Simulation summary

Compound	Case	Theory	Remark	Segregation energy relative to a substitutional site in bulk Ir (negative = favorable segregation) [eV]
Pd at the fcc Ir Σ5 (310)[001] symmetric tilt GB	Ir substitutional site, 1.8 Å off the boundary plane, 1 solute/0.94 nm²	r2SCAN	this method missed its lab check	-0.04